Computed values

At the DFT (r2SCAN) level, Eu2FeN2H2 (I4/mmm) shows a shear modulus G of 82 GPa and a modulus of elasticity in tension of 202 GPa.